{"formula": "ScZr2In3", "sg": "Cmmm, no. 65", "case": "(100) slab, 6.6 Å film", "xc": "MS0", "remark": "doubtful: it includes the strain energy of another functional's geometry", "surface energy [J/m2]": 1.3}
{"formula": "LaYBiTe", "sg": "R3m", "case": "(11-20) surface, 4.5 Å film", "xc": "LDA", "density of states within about 0.2 eV of the Fermi level [states/eV per atom]": 0.722}
{"formula": "Ba5GaSi2", "sg": "Fmmm, no. 69", "case": "potassium substituting for barium (13-fold site), 1 in 20", "xc": "PBEsol", "substitution energy [eV]": 0.9}
{"formula": "Cu7Au", "sg": "P-6m2", "xc": "PET-MAD-S 1.6 (machine-learned potential)", "formation energy [eV/atom]": 0.0}
{"formula": "Ca2Zn3", "sg": "Immm, no. 71", "case": "(100) slab, 8.8 Å film", "xc": "BLYP", "work function [eV]": 1.9}
{"formula": "Ti3Nb3GeSi2", "sg": "P-62m, no. 189", "xc": "PET-MAD-S 1.6 (machine-learned potential)", "elastic constant C44 [GPa]": 96.56, "Poisson's ratio (Hill average)": 0.274, "longitudinal speed of sound in a polycrystal [km/s]": 6.643, "transverse speed of sound in a polycrystal [km/s]": 3.710, "elastic Debye temperature [K]": 487.2}
{"formula": "MoPd2", "sg": "R-3m, no. 166", "xc": "r2SCAN+rVV10", "volume [Å³/atom]": 15}
{"formula": "Mg3Y3AuCu2", "sg": "P-62m, no. 189", "case": "(10-10) slab, 19.2 Å film", "xc": "rev-vdW-DF2", "density of states within about 0.2 eV of the Fermi level [states/eV per atom]": 0.888}